Simulation summary

r2SCAN predicts that Mg3Au4Ge [R-3m] has a density of electronic states at ε_F of 0.29 per eV per atom. r2SCAN gives Mn2CoB2 [P4/mbm] a density of electronic states at ε_F of 0.34 per eV per atom. r2SCAN predicts that MnCoNiSi [F-43m] has a density of electronic states at ε_F of 0.34 per eV per atom. r2SCAN gives Y5ScSe6 [C2/m] a density of electronic states at ε_F of 0.52 per eV per atom. r2SCAN gives Ag3Au4In2 [C2/m] a density of electronic states at ε_F of 0.29 per eV per atom. r2SCAN predicts that RuRh2Pd [R-3m] has a density of electronic states at ε_F of 0.94 per eV per atom. r2SCAN gives V2Rh3Ge [Cmmm] a density of electronic states at ε_F of 0.45 per eV per atom. r2SCAN gives La4YSc3Se8 [R-3m] a density of electronic states at ε_F of 0.54 per eV per atom. r2SCAN gives HfNb3Co8 [P3m1] a density of electronic states at ε_F of 0.76 per eV per atom. r2SCAN predicts that Nb2AuAl3 [P6_3/mmc] has a density of electronic states at ε_F of 0.28 per eV per atom. r2SCAN predicts that Ba2Ga4Al [P2_1/m] has a density of electronic states at ε_F of 0.38 per eV per atom. r2SCAN+rVV10 predicts that UNI [P4/nmm] has a density of electronic states at ε_F of 0.48 per eV per atom. r2SCAN predicts that NaRh2(P2O7)2 [P-1] has a density of electronic states at ε_F of 0.28 per eV per atom. r2SCAN gives Sr2Cr3As2O2 [I4/mmm] a density of electronic states at ε_F of 0.37 per eV per atom. r2SCAN+rVV10 predicts that V5Te8 [C2/m] has a density of electronic states at ε_F of 0.39 per eV per atom. r2SCAN gives Y2CoSi [Amm2] a density of electronic states at ε_F of 0.65 per eV per atom.